- Ca3AlO (Pm-3m), +0.5% uniaxial strain along [110]: HSE06 (remark: doubtful: the k-mesh, or the interpolation on it, may be too coarse) volume 22.7 Å³ per atom